Simulation summary

* third transition state in the aqueous cleavage of the Si-Si bond of SiF-Si at a corner of a ten-atom cage cut from silicon and capped with H, as on a (111) face (a cluster model of silicon) by acid hydrolysis with H3O⁺, 3 further explicit waters, etchant at 1 mol/L, associative path; at this point: 2 H transfers: ωB97M-V/SMD//B3LYP-D4 q_IAO(central Si) 1.13 e, intrinsic atomic orbital (IAO) charge of the departing silicon -0.16 e